Computed values

α-LiFeO2-type InLiO2, +1.2% biaxial strain in the (001) plane; RPBE; volume: 12.0 Å³ per atom